Computed values

formula & symmetry & method & result \\
\hline
AgMo2AsS3 & Pm, no. 6 & r2SCAN+rVV10 & mass per unit volume 5.53 g cm⁻³; signed distance to the hull of all other phases (positive above) 92 meV per atom; crystal binding energy relative to isolated atoms 4.53 eV per atom \\
tetragonal PbVO3 & - & r2SCAN & mass per unit volume 7.44 g cm⁻³; signed distance to the hull of all other phases (positive above) 25 meV per atom; crystal binding energy relative to isolated atoms 5.33 eV per atom \\
Al2RhSe5 & Pm, no. 6 & r2SCAN+rVV10 & mass per unit volume 4.78 g cm⁻³; signed distance to the hull of all other phases (positive above) 33 meV per atom; crystal binding energy relative to isolated atoms 4.14 eV per atom; density of states at the Fermi level 0.14 per eV per atom \\
Co3Pd2O7 & P3 & r2SCAN & mass per unit volume 7.13 g cm⁻³; signed distance to the hull of all other phases (positive above) 71 meV per atom; crystal binding energy relative to isolated atoms 4.48 eV per atom; density of states at the Fermi level 0.24 per eV per atom \\
Mn3RhB & Pm-3m, no. 221 & r2SCAN & mass per unit volume 7.26 g cm⁻³; signed distance to the hull of all other phases (positive above) 407 meV per atom; crystal binding energy relative to isolated atoms 4.28 eV per atom; density of states at the Fermi level 0.68 per eV per atom \\
InWO3 & P-1, no. 2 & r2SCAN & mass per unit volume 7.17 g cm⁻³; signed distance to the hull of all other phases (positive above) 36 meV per atom; crystal binding energy relative to isolated atoms 5.63 eV per atom; density of states at the Fermi level 0.23 per eV per atom \\
SrCoMoN3 & P2_1, no. 4 & r2SCAN & mass per unit volume 5.61 g cm⁻³; signed distance to the hull of all other phases (positive above) 103 meV per atom; crystal binding energy relative to isolated atoms 4.99 eV per atom; density of states at the Fermi level 0.16 per eV per atom \\
Mg2Sc2Te5 & P-3m1, no. 164 & r2SCAN+rVV10 & mass per unit volume 4.50 g cm⁻³; signed distance to the hull of all other phases (positive above) 207 meV per atom; crystal binding energy relative to isolated atoms 3.78 eV per atom; density of states at the Fermi level 0.42 per eV per atom \\
YGa3Ge & P2_1/m, no. 11 & r2SCAN & mass per unit volume 5.97 g cm⁻³; signed distance to the hull of all other phases (positive above) 18 meV per atom; crystal binding energy relative to isolated atoms 3.76 eV per atom; density of states at the Fermi level 0.24 per eV per atom \\
GeSbAsSe5 & C2/m, no. 12 & r2SCAN+rVV10 & mass per unit volume 5.10 g cm⁻³; signed distance to the hull of all other phases (positive above) 16 meV per atom; crystal binding energy relative to isolated atoms 3.16 eV per atom \\
Zn3TiO5 & P63/mmc & r2SCAN & mass per unit volume 4.83 g cm⁻³; signed distance to the hull of all other phases (positive above) 143 meV per atom; crystal binding energy relative to isolated atoms 4.65 eV per atom \\
RhNb2O7 & P2_1/c, no. 14 & r2SCAN+rVV10 & mass per unit volume 5.87 g cm⁻³; signed distance to the hull of all other phases (positive above) 21 meV per atom; crystal binding energy relative to isolated atoms 6.26 eV per atom; density of states at the Fermi level 0.11 per eV per atom \\
NbVC2 & R-3m, no. 166 & r2SCAN & mass per unit volume 6.89 g cm⁻³; signed distance to the hull of all other phases (positive above) 86 meV per atom; crystal binding energy relative to isolated atoms 7.11 eV per atom; density of states at the Fermi level 0.40 per eV per atom \\
Na3PbSe & R-3m, no. 166 & r2SCAN+rVV10 & mass per unit volume 4.24 g cm⁻³; signed distance to the hull of all other phases (positive above) 46 meV per atom; crystal binding energy relative to isolated atoms 2.65 eV per atom; density of states at the Fermi level 0.01 per eV per atom \\
Zr2SnS6 & P-31m, no. 162 & r2SCAN+rVV10 & mass per unit volume 3.93 g cm⁻³; signed distance to the hull of all other phases (positive above) 62 meV per atom; crystal binding energy relative to isolated atoms 5.07 eV per atom \\
In2WN4 & P2_1/c, no. 14 & r2SCAN & mass per unit volume 6.50 g cm⁻³; signed distance to the hull of all other phases (positive above) 98 meV per atom; crystal binding energy relative to isolated atoms 4.72 eV per atom \\